Simulation summary

According to HSE06 on r2SCAN geometries, an In atom (bonded to 5 O; 3.92 Å from the defect) at interstitial H (charge +1; as a hydroxyl; nearest metals Zn at 2.2 Å, In at 2.5 Å, In at 2.6 Å, Ga at 2.6 Å and In at 2.7 Å) in am-InGaZnO4 (remark: such values missed their lab check, which had only other elements; a learned potential made the glass) has a quadrupole coupling C_Q of ¹¹⁵In of 250 MHz.